In the lab, NiP2 (C2/c) shows a formation enthalpy of -40 kcal/mol (298 K). Within DFT (r2SCAN), nickel diphosphide in Pnma, orthorhombic is found to have a formation energy from the elements of -0.38 eV/atom.
Within r²SCAN+rVV10, pyrite-type MgSe2 is found to have a formation energy from the elements of -1.00 eV/atom.
CuZn3Al2 intermetallic in P63/mmc, hexagonal was studied in r²SCAN+rVV10, where its formation energy from the elements equals -0.02 eV/atom.
Li4Sr3CaGa2Al2N8 in P-1 was studied in DFT (r2SCAN), where its formation energy from the elements equals -0.94 eV/atom.
germanium in C2/m, monoclinic was studied in r²SCAN+rVV10, where its formation energy from the elements equals 0.04 eV/atom.
Within r²SCAN+U, MgVSi2O6 in P21/c, monoclinic is found to have a formation energy from the elements of -2.95 eV/atom.
Ca2PbZrO6 (calcium lead zirconium oxide) in P21/c, monoclinic was studied in DFT (r2SCAN), where its formation energy from the elements equals -2.77 eV/atom.
Measurements on CuWO4 (P-1) find a formation enthalpy of -1105 kJ/mol (298 K). Within r²SCAN+U, triclinic copper tungstate is found to have a formation energy from the elements of -1.74 eV/atom.